Computed values

formula & space group & system & theory & remark & uniaxial stress, positive in tension [GPa] \\
\hline
PtIn$_2$GeO$_6$ & R3, rhombohedral & +2.4% [0001] uniaxial strain & MACE-MPA-0 (machine-learned potential) & - & 2.890 \\
Sc2Cu2Ga & P4/mbm & -1.2% uniaxial strain along [110] & GGA-PBEsol & - & -1.348 \\
C$_{10}$H$_{18}$Br$_2$N$_4$S$_2$Sn & P-1, triclinic & uniaxial ε_[010] = +2.4%, ε$_⊥$ = 0 & PET-MAD-S 1.6+D3(BJ) (machine-learned potential) & - & 0.421 \\
MgSn$_2$As$_2$ & Cmc2$_1$, orthorhombic & uniaxial ε_[100] = +2%, ε$_⊥$ = 0 & GGA-PBEsol & - & 1.678 \\
MnRhCoGe & F-43m, cubic & +2% [111] uniaxial strain & r²SCAN & - & 4.945 \\
MnB2 & P6/mmm & +2.4% uniaxial strain along [0001] & LDA & - & 6.591 \\
ordered Hg$_{0.8}$Zn$_{0.2}$Se$_{0.2}$Te$_{0.8}$ & R3m, rhombohedral & -0.5% [0001] uniaxial strain & GAM & - & -0.229 \\
Pb$_2$CdSnTe$_4$ & R3m, rhombohedral & uniaxial ε_[0001] = -1.5%, ε$_⊥$ = 0 & HSE & - & -0.986 \\
TiNb$_3$Co$_7$Cu & R3m, rhombohedral & -4.5% [11-20] uniaxial strain & r²SCAN & - & -15.67 \\
Y$_2$MnS$_4$ & Fd-3m, cubic & uniaxial ε_[001] = +3%, ε$_⊥$ = 0 & GGA-PBEsol & - & 2.827 \\
rhombohedral LaFeO3 & R-3c & +1% uniaxial strain along [11-20] & SevenNet-0 (machine-learned potential) & - & 2.857 \\
LaCuGa$_3$ & I4mm, tetragonal & +2% [110] uniaxial strain & GGA-PBEsol & doubtful & 2.452 \\